SnZrSe₃Te (space group P3m1) by rVV10 → formation energy -0.69 eV per atom
Mg₃CuGa₃Ge₂ (space group P6̄2m) by DFT (LDA) → formation energy -0.17 eV per atom
MgPt₄PdSb (space group P4/mmm) by MS-B86bl → formation energy -0.51 eV per atom
Pd3CuAu2In6 (space group R-3) by SevenNet-l3i5 (machine-learned potential) → formation energy -0.31 eV per atom
Lu₆TaO₁₂ (space group R3̄) by DFT-r2SCAN → formation energy -3.65 eV per atom
Sc4NbV3Si4 (space group I-42m) by DFT-PBEsol → formation energy -0.67 eV per atom
Hf₂Ti₃N₄ (space group P3̄m1) by vdW-DF-cx (remark: doubtful: it includes the strain energy of another functional's geometry) → formation energy -1.99 eV per atom
Sb₂O₂Se (space group P2₁/m) by HSE06+D3(BJ) → formation energy -0.80 eV per atom
TiAlN₂ (space group I4₁/amd) by DFT-r2SCAN → formation energy -1.56 eV per atom
Sn5C3Ge2 (space group I-4m2) by DFT-HSE06 → formation energy 0.70 eV per atom
PbSn₃Se₄ (space group Cmmm) by SOGGA11 → formation energy -0.44 eV per atom
Sr₂MnHgO₂Se₂ (space group Cm) by DFT-PBEsol → formation energy -1.57 eV per atom
Ba₈P₄SO (space group C2/m) by DFT-r2SCAN → formation energy -1.55 eV per atom
C15 NbCo₂ by DFT-HSE06 → formation energy 0.41 eV per atom; vs experiment: formation enthalpy = -13.7 kcal/mol (298 K)
Ta₂SiGe (space group P2/m) by DFT-r2SCAN → formation energy -0.13 eV per atom
Cu₇P (space group Fm3̄m) by DFT-HSE06 (remark: doubtful: it includes the strain energy of another functional's geometry) → formation energy 0.02 eV per atom
ZnCu₄S₄Te (space group I4̄) by DFT-r2SCAN → formation energy -0.36 eV per atom
Ca₂AuAs (space group Fm3̄m) by DFT-r2SCAN → formation energy -1.10 eV per atom
MgCd3TeS2Se (space group Pm) by DFT (LDA) → formation energy -0.71 eV per atom
PdNiGe₂Si₂ (space group R3̄m) by RPA@r2SCAN → formation energy -0.09 eV per atom
Zr₃Cu₂ (space group I4/mmm) by mBEEF → formation energy -0.11 eV per atom
B₂NP (space group Pmn2₁) by DFT-PBEsol → formation energy -0.39 eV per atom
Au₂AsPSe₈ (space group P1) by r2SCAN+D3(BJ) → formation energy -0.03 eV per atom
Ru₄Al₃Sn (space group Pmmm) by LDA+SOC (remark: doubtful: it includes the strain energy of another functional's geometry) → formation energy -0.48 eV per atom